Computed values

* cubic Sc2O3 (Ia-3), interstitial H, charge -1, atom: Sc with 6 O at 2.07 to 2.26 Å and 1 H at 2.10 Å, 2.1 Å from the defect: r2SCAN ΔSCF (remark: such values missed their lab check, which had only other elements) ΔE$_{B}$(Sc 2p) relative to the same site in the perfect lattice -0.39 eV, Sc 2p core-level shift with respect to the site-averaged pristine bulk value -0.41 eV, initial-state component of the scandium 2p XPS chemical shift, referenced to the same crystallographic site in the defect-free host -0.19 eV, ΔE$_{B}$(Sc 2p) due to final-state effects (vs. the same site in the pristine host) -0.20 eV